the gas-phase dissociative electron attachment e⁻ + WCl4(OiPr)2 → WCl3(OiPr)2 + Cl⁻ / ωB97M-V//ωB97X-D3(BJ) (remark: not checked against measurements; far from the other functionals) / thermodynamic energy threshold E_thr at 0 K -1.20 eV
gas-phase dissociative electron attachment e⁻ + P(NH2)(OtBu)2 → P(NH2)(OtBu) + OtBu⁻ / B2GP-PLYP-D3(BJ)//ωB97X-D3(BJ) (remark: not checked against measurements) / thermodynamic energy threshold E_thr at 0 K 2.04 eV
gas-phase dissociative ionization e⁻ + Ru(CO)2(tBu-dad) → Ru(CO)2 + tBu-dad⁺ + 2 e⁻, tBu-dad: 1,4-di-tert-butyl-1,4-diazabutadiene / ωB97M-V//ωB97X-D3(BJ) (remark: not checked against measurements; a ground state's spin is unsure) / thermodynamic energy threshold E_thr at 0 K 11.10 eV